First-principles data

formula; symmetry; system; functional; remark; result
amorphous SiO2 with 4.1 OH per nm²; -; "band of the Si-Cl stretch of Cl bonded to Si (mixed with the skeletal bend at Si bonded to two C, Cl and O; one mode per cell) at the reacting site after the step O-H* + SiMe3Cl → O-SiMe2Cl* + CH4, 1.5 nm² cell"; rev-vdW-DF2; "such values missed their lab check in r2SCAN+rVV10; one small patch, and a learned potential made the glass; the product may have lower forms; less sure, as it couples to atoms that were held"; harmonic frequency 446 cm^-1
Si(110) with adsorbed H covering the rest of the surface; -; band of the antisymmetric Si-H stretch of SiH2 bonded to Cl and Ge (one mode per cell) at the reacting site after the step SiH2Cl2(g) → SiH2Cl* + Cl* (at two bonded surface atoms (bare Ge and bare Ge)), 1.3 nm² cell; DFT (PBEsol); the product may have lower forms; harmonic frequency 2166 cm^-1
beta-Si3N4; -; O at an interstitial site neighboring O at an interstitial site (O_i–O_i), charge -2, C1 symmetry, local vibrational mode: the only one found about its light atoms, an asymmetric N-N-Si stretch; PBEsol at r2SCAN's lattice; "the defect has a further local mode, which wasn't calculated; may lie within the host's longitudinal optical band"; harmonic vibrational frequency 1161 cm^-1
gaseous CrO2; -; name: chromium dioxide; ωB97X-D3(BJ); -; "harmonic frequency 1 of 3 (lowest to highest) 260 cm^-1; harmonic frequency 2 of 3 (lowest to highest) 1056 cm^-1; harmonic frequency 3 of 3 (lowest to highest) 1077 cm^-1"
monoclinic HfO2; P21/c; Al on Hf's site next to N on O's site, charge +2, at a 3-fold site of O, C1 symmetry, local vibrational mode: the only one; RPBE at r2SCAN's lattice; its lab check passed, but had no case like this; harmonic vibrational frequency 963 cm^-1
4H-SiC; P63mc; interstitial N, 4H polytype, charge -1, C1 symmetry, local vibrational mode: the highest of 2, an asymmetric C-N-Si stretch; RPBE at r2SCAN's lattice; -; harmonic vibrational frequency 1288 cm^-1
alpha-Al2O3; -; C at the Al position neighboring Ca at the Al position (C_Al–Ca_Al), charge -2, C1 symmetry, local vibrational mode: the 2nd highest of 2, mainly a stretch of O-C; PBEsol at r2SCAN's lattice; its lab check passed, but had no case like this; harmonic vibrational frequency 982 cm^-1
2H-WSe2; -; N at the Se position neighboring Nb at the W position (N_Se–Nb_W), 2H polytype, at the measured lattice, charge 0, Cs symmetry, local vibrational mode: the 3rd highest of 3; hybrid DFT (HSE06); -; harmonic vibrational frequency 553 cm^-1
B4 ZnO; -; P at the Zn position (P_Zn), charge +3, C3v symmetry, local vibrational mode: the highest of 3 found about its light atoms, 2-fold degenerate; PBEsol at r2SCAN's lattice; "its lab check passed, but had no case like this; further local modes may be missing"; harmonic vibrational frequency 910 cm^-1
H–Ge(100)(2×1) with one Ge–H bond per dimer atom; -; "band of the symmetric N-C stretch of CH3 bonded to N (mixed with the rock of CH3 bonded to N; one mode per cell) at the reacting site after the step Ge-H* + SiMe3(NMe2) → Ge-NMe2* + SiHMe3, 1.3 nm² cell"; r2SCAN+rVV10; the product may have lower forms; "harmonic frequency 951 cm^-1; harmonic band position after H → D exchange 825 cm^-1"